1. ZnTiIrGa (No. 216): SCAN calculated lowest direct band-gap energy E_dir 0.774 eV
2. MgCuIn (No. 216): DFT-r2SCAN D(E) averaged from about 0.2 eV below to about 0.2 eV above EF 0.382 states/eV per atom, average electron speed at the Fermi level 11.14 10⁵ m/s, isotropically averaged Drude plasma energy 8.106 eV, ρ × λ (directional average) 8.778 10⁻¹⁶ Ω m²
3. NaCuCdS₂ (No. 156): PET-OMat-S (machine-learned potential) ΔHf -0.66 eV/atom
4. KRb₃SeTe (No. 160): MACE-MPA-0 (machine-learned potential) transverse elastic wave velocity in the polycrystal 1.577 km s⁻¹, Debye temperature ΘD from the average sound velocity 144.6 K
5. SnGeSi (No. 12), -1.6% biaxial strain parallel to (100): DFT-r2SCAN largest Sn–ligand distance in the first coordination shell 2.806 Å, (100) out-of-plane strain 0.836 %
6. CsAgPo (No. 129): DFT-PBEsol calculated bandgap energy 0.30 eV
7. Nb₂CuSn (No. 123): HSE12s (remark: without LO-TO splitting) highest Γ-point phonon frequency 255 cm-1
8. TaCr₂Mn (No. 216): HISS incompressibility 259 GPa